Pd3Cu5 (Cmmm), neutral Pd vacancy (next to 8 Cu and 4 Pd), 32-atom cell; DFT-HSE06; density of states within about 0.4 eV of the Fermi level: 0.230 states/eV per atom